DFT results

nitrogen substituting for oxygen in amorphous InGaZnO<sub>4</sub> with a low density of 4.75 g/cm³, at an O site originally bonded to Ga at 1.88 Å, Zn at 2.01 Å, In at 2.26 Å, In at 2.45 Å; DFT (r2SCAN) (remark: a learned potential made the glass; not checked against measurements, and a related check on crystals missed; the RPA puts such levels lower in energy; one site in one model); E<sub>c</sub> − ε(+1/-1): 0.64 eV